{"formula": "otherwise H-terminated Ge(001)-2×1", "case": "band of the Ge-H stretch of GeH bonded to two Ge (one mode per cell) at the reacting site after the step GeH3* → GeH* + H2(g) (at the two atoms of one dimer (Ge-GeH3 and Ge-H)), 2.6 nm² cell", "xc": "PBEsol", "remark": "not checked against measurements; the product may have lower forms; rough, from few k-points", "IIR per cell (in-plane, x + y) [km/mol]": 990}
{"formula": "gas-phase EI fragmentation MoS2 + e⁻ → [MoS]⁺ + S + 2e⁻", "xc": "PBE0-D3(BJ)//ωB97X-D3(BJ)", "remark": "not checked against measurements", "thermochemical threshold Eth(0 K) [eV]": 11.96}